r2SCAN+rVV10 run on Cu4ZrTe4 (I-42m) finished: bulk modulus B = 60 GPa
r2SCAN+U run on monoclinic Bi2O4Sr (C2/c) finished: bulk modulus B = 27 GPa
DFT (r2SCAN) run on W4Ni2Rh3Ir7 (P-4m2) finished: bulk modulus B = 337 GPa
r2SCAN+U run on cubic FeLi3Mg12O16 (Im-3m) finished: bulk modulus B = 153 GPa
r2SCAN+rVV10 run on rhombohedral Ba2FP (R-3m) finished: bulk modulus B = 34 GPa
DFT (r2SCAN) run on thoreaulite (O6SnTa2) finished: bulk modulus B = 125 GPa
DFT (r2SCAN) run on trigonal O2TeY2 (P-3m1) finished: bulk modulus B = 104 GPa
r2SCAN+rVV10 run on monoclinic CuMgN5Si3 (Cc) finished: bulk modulus B = 197 GPa
DFT (r2SCAN) run on hexagonal NaS8TaW3 (P63/mmc) finished: bulk modulus B = 45 GPa
DFT (r2SCAN) run on ScPt4Al (I4/mmm) finished: bulk modulus B = 211 GPa
DFT (r2SCAN) run on monoclinic Co2GeNaO8Pt (C2/m) finished: bulk modulus B = 66 GPa
r2SCAN+rVV10 run on monoclinic As30CrGdSe32Te16 (Cm) finished: bulk modulus B = 27 GPa
r2SCAN+rVV10 run on trigonal As2Ca4Cd2Se3 (P-3m1) finished: bulk modulus B = 55 GPa
DFT (r2SCAN) run on monoclinic Al4GeO8 (P21/c) finished: bulk modulus B = 252 GPa
DFT (r2SCAN) run on Ti3C2Sb2 (R-3m) finished: bulk modulus B = 66 GPa
DFT (r2SCAN) run on Sc4V6C9 (P2/m) finished: bulk modulus B = 223 GPa